Computed values

[r²SCAN] MgMnHfSe4 [Imma]: mean Mg on-site force constant = 87 N/m, mean Mn on-site force constant = 62 N/m, mean Hf on-site force constant = 138 N/m, mean Se on-site force constant = 107 N/m
[r²SCAN] lithium scandium diphosphate (LiScP2O7) [P21], at 300 K: lattice thermal conductivity κ_L in the a direction = 3.5 W m-1 K-1, b-axis lattice thermal conductivity = 3.4 W m-1 K-1, lattice thermal conductivity along the c axis = 3.5 W m-1 K-1